First-principles data

Formula, System, Theory, Remark, Result
unsupported (011) nanosheet comprising 6 cationic layers of orthorhombic Pca21-HfO2, "polar axis c, bare", r2SCAN+rVV10, not checked against measurements; it may have no barrier to the lower form; only metastable; the k-mesh can miss a band edge, "Eea relative to the bulk conduction-band edge (positively polarised face) 1.01 eV; electron affinity E_vac − EC (bulk EC, surface with negative bound polarization charge) 2.32 eV"
"slab model of the monoclinic ZrO2 (001) surface (P21/c, free-standing, 6 cation layers)", with 4 H2O taken up on each face per 27 Å² cell, r2SCAN+rVV10, not checked against measurements; some molecules are loosely bound and turn easily; sensitive to the arrangement of H; the k-mesh can miss a band edge, depth of the bulk conduction band minimum below the mean vacuum level of the two faces 2.69 eV
a free-standing (100) film of 6 cation layers cut from polar orthorhombic (Pca21) Hf0.5Zr0.5O2, "polar axis c, Hf and Zr in alternate planes, at +1.5% biaxial strain, bare", one-shot HSE06 on r2SCAN+rVV10 orbitals and geometries, not checked against measurements; it may have no barrier to the lower form; only metastable; the k-mesh can miss a band edge, "Eea relative to the bulk conduction-band edge (positively polarised face) 2.89 eV; electron affinity E_vac − EC (bulk EC, surface with negative bound polarization charge) 3.06 eV"